First-principles data

r²SCAN gives luzonite Ga0.75Al0.25As(331) surface (remark: may be polar) a specific surface energy of 0.96 J/m^2.
HSE06 gives GaInZn2Li2P4 [P3m1] a calculated Eg (direct) of 1.34 eV, a crystal density of 4.12 g/cm^3 and a decomposition energy (negative if stable) of 72 meV atom⁻¹.
Boltzmann equation in r²SCAN gives CaCuVO4(OH) [P212121] (temperature: 300) a mean fractional phonon linewidth ⟨Γ/ω⟩ at T = 300 K from r²SCAN of 3.6 % and a proportion of κL due to wave-like phonon tunnelling at 300 K (Boltzmann equation, r2SCAN) of 25.07 %.
r²SCAN gives MgNaRbCl4 [Pmc21] a formation energy from the elements of -2.17 eV atom⁻¹.
Boltzmann equation in r²SCAN predicts that K2SiS4 [P-1] (temperature: 300) has a directionally averaged lattice contribution to the thermal conductivity at 300 K (DFT, r2SCAN) of 0.61 W/(m·K), a smallest principal value of the lattice thermal conductivity tensor at 300 K from the Boltzmann transport equation with r²SCAN of 0.49 W/(m·K), a lattice thermal conductivity anisotropy ratio κ_max/κ_min at 300 K (BTE, r2SCAN) of 1.47, an average frequency-normalised phonon linewidth at 300 K (Boltzmann transport, r2SCAN) of 5.67 % and a proportion of κL due to wave-like phonon tunnelling at 300 K (Boltzmann equation, r2SCAN) of 26.07 %.
r²SCAN gives ordered Zr0.875Ti0.125N [Fm-3m] a calculated energy band gap of 0.00 eV.
r²SCANh gives Bi2Al9CaSb7Te [R3m] a net magnetization of 0.00 μ_B/atom.
r²SCAN predicts that Bi2Mg2Ba(210) surface [Pnma] has a specific surface energy of 0.56 J/m^2.